Calculated properties

[PBEsol] Ir4PtAl5 [P4/mmm], (110) surface, 8.3 Å film: electronic density of states near the Fermi level (within about 0.2 eV) = 0.499 states/eV per atom
[rev-vdW-DF2] Pd2Ta [Immm, #71], (010) surface, film 5.8 angstroms in thickness: electronic density of states near the Fermi level (within about 0.2 eV) = 1.082 states/eV per atom
[r2SCAN] LaRu2Si2N [I4/mmm], (100) surface, 8.1 Å film (remark: doubtful): electronic density of states near the Fermi level (within about 0.2 eV) = 0.476 states/eV per atom
[HSE06] AgCo2 [P-3m1, #164], (10-10) surface, film 4.5 angstroms in thickness: electronic density of states near the Fermi level (within about 0.2 eV) = 0.282 states/eV per atom, spin polarization near EF = -19.66 %, maximum spin magnetic moment on a single atom = 2.167 μ_B
[r2SCAN] Ga3Nb5, (101)-cut slab, ca. 11 Å thick: electronic density of states near the Fermi level (within about 0.2 eV) = 0.803 states/eV per atom
[PBEsol] Au3Sn2Bi2 [C2/m], (110) surface, 8.1 Å film (remark: doubtful): electronic density of states near the Fermi level (within about 0.2 eV) = 0.395 states/eV per atom
[PBEsol] CoRu2Sc3, (110)-cut slab, ~9 Å thick ({110} of the parent cubic lattice): electronic density of states near the Fermi level (within about 0.2 eV) = 1.057 states/eV per atom
[rev-vdW-DF2] tantalum [P6_3/mmc, #194], (0001) surface, film 13.7 angstroms in thickness: electronic density of states near the Fermi level (within about 0.2 eV) = 1.057 states/eV per atom
[r2SCAN+rVV10] TaHf2Si2 [P4/mbm, #127], (100) surface, film 16.9 angstroms in thickness: electronic density of states near the Fermi level (within about 0.2 eV) = 0.550 states/eV per atom
[r2SCAN] YNiGa [Pnma], (010) surface, 4.2 Å film: electronic density of states near the Fermi level (within about 0.2 eV) = 0.822 states/eV per atom
[r2SCAN+SOC] IrTi3 [Immm, #71], (010) surface, film 6.6 angstroms in thickness: electronic density of states near the Fermi level (within about 0.2 eV) = 1.427 states/eV per atom
[r2SCAN+rVV10] CrV3Se8 [R-3m, #166], isolated sheet, 1L: electronic density of states near the Fermi level (within about 0.2 eV) = 0.508 states/eV per atom, spin polarization near EF = 81.54 %, maximum spin magnetic moment on a single atom = 2.791 μ_B
[r2SCAN] InAg, (100)-cut slab, thickness ≈ 13 Å, indices referred to the ordered cell: electronic density of states near the Fermi level (within about 0.2 eV) = 0.368 states/eV per atom
[r2SCAN] Al2IrLa [Cmcm, #63], (001) surface, film 7.3 angstroms in thickness: electronic density of states near the Fermi level (within about 0.2 eV) = 0.593 states/eV per atom
[HSE06] Pt2CoRh [R-3m, #166], (11-20) surface, film 5.4 angstroms in thickness: electronic density of states near the Fermi level (within about 0.2 eV) = 0.360 states/eV per atom, spin polarization near EF = -50.55 %, maximum spin magnetic moment on a single atom = 2.454 μ_B
[v2-sregTM] TaBSe [R-3m, #166], isolated sheet, 2L: electronic density of states near the Fermi level (within about 0.2 eV) = 0.199 states/eV per atom